First-principles data

Ca2AuN (Cmcm), (110) surface, 3.4 Å film by PBEsol -> electron affinity χ 2.07 eV